Computed values

Crystal; Space group; Functional; Result
SrGdAuSe3; Cmcm; r²SCAN+rVV10; "average Sr Bader charge 1.53 e; average Gd Bader charge 1.85 e; average Au Bader charge -0.27 e; average Se Bader charge -1.04 e"
In5GaS6; P21/m; r2SCAN; "average In Bader charge 1.06 e; average Ga Bader charge 0.66 e; average S Bader charge -0.99 e"
Sc5TaIr6; Immm; r2SCAN; "average Sc Bader charge 1.63 e; average Ta Bader charge 1.61 e; average Ir Bader charge -1.63 e"
PdC10N2H8I2Cl2; P-1; r²SCAN+rVV10; "average N Bader charge -1.26 e; average H Bader charge 0.12 e; average Pd Bader charge 0.78 e; average C Bader charge 0.16 e; average I Bader charge 0.19 e; average Cl Bader charge -0.57 e"
Hf6CoIr5; P2/m; r2SCAN; "average Hf Bader charge 1.69 e; average Co Bader charge -0.69 e; average Ir Bader charge -1.90 e"
YAgGa; Imm2; r2SCAN; "average Y Bader charge 1.68 e; average Ag Bader charge -1.01 e; average Ga Bader charge -0.67 e"
Y2TiPt4Ga3; P-4m2; r2SCAN; "average Y Bader charge 1.82 e; average Ti Bader charge 1.45 e; average Pt Bader charge -1.48 e; average Ga Bader charge 0.28 e"
HgPa2F9; P6/mmm; r2SCAN; "average Hg Bader charge 0.07 e; average Pa Bader charge 3.18 e; average F Bader charge -0.71 e"
BaCaCoO4; P21/m; r²SCAN+U; "average Ba Bader charge 1.61 e; average Ca Bader charge 1.59 e; average Co Bader charge 1.65 e; average O Bader charge -1.21 e"
BaGa2Cl8; P2/c; r²SCAN+rVV10; "average Ba Bader charge 1.64 e; average Ga Bader charge 1.65 e; average Cl Bader charge -0.62 e"
Hf2TiAl3; P63/mmc; r2SCAN; "average Hf Bader charge 0.87 e; average Ti Bader charge 0.70 e; average Al Bader charge -0.81 e"
Ce4Si3S12; R3c; r2SCAN; "average Ce Bader charge 1.95 e; average Si Bader charge 2.71 e; average S Bader charge -1.33 e"
CaAs; P63/mmc; r²SCAN+rVV10; "average Ca Bader charge 1.41 e; average As Bader charge -1.41 e"
YScOSe2; P4/nmm; r2SCAN; "average Y Bader charge 2.17 e; average Sc Bader charge 1.79 e; average O Bader charge -1.41 e; average Se Bader charge -1.27 e"
La6Rh3P; P21/m; r2SCAN; "average La Bader charge 1.23 e; average Rh Bader charge -1.86 e; average P Bader charge -1.82 e"
KCoOsP2; I-4m2; r2SCAN; "average K Bader charge 0.80 e; average Co Bader charge 0.22 e; average Os Bader charge -0.16 e; average P Bader charge -0.43 e"